DFT results

- clean rutile-TiO2(110) slab, reacted acetylacetone (enol) (split into C5H7O2 (on Ti) and H (on O)), areal coverage of 0.87 per square nanometer: r2SCAN on r2SCAN+rVV10 geometries (remark: other products may be lower) change in the vacuum energy level from the adsorbate-free to the adsorbate-covered surface -1.35 eV
- fluorinated monoclinic HfO2(-111) with a surface F density of 18.3 × 10¹⁴ cm⁻², intact adsorbed CF3COOH, areal coverage of 0.76 per square nanometer: r2SCAN on r2SCAN+rVV10 geometries (remark: the surface is metastable, as it has a lower form; a bond of the surface opens) change in the vacuum energy level from the adsorbate-free to the adsorbate-covered surface -0.25 eV